Task: estimate the ωB97M-V//r²SCAN+rVV10 result for the reaction CH3* → CH3(g) (desorption of a radical) at a surface Si atom on otherwise H-covered 4H-SiC(11-20) (a neighbouring C bears H, 1.07 nm² cell) (remark: not checked against measurements).
Answer: E_desorption 4.06 eV

Q: What does HSE06-D3(BJ)//r²SCAN+rVV10 give for the reaction C2H5* → C2H5(g) (desorption of a radical) at a surface As atom on otherwise clean GaAs(001)-c(4×4)β (a neighbouring As bears nothing, the dimer is the middle one of its block, 1.28 nm² cell) (remark: not checked against measurements)?
A: The E_desorption is 1.29 eV.